compound & symmetry & theory & calculated E$_{g}$ (direct) [eV] \\
\hline
ZrTiN$_{2}$O & Cm, monoclinic & DFT (PBE) & 1.508 \\